DFT results

According to r2SCAN meta-GGA, TaNb2WC4 in R3m, no. 160 (R3m ordering, 10% unlike pairs) has a cell volume per atom of 11.0 Å³/atom.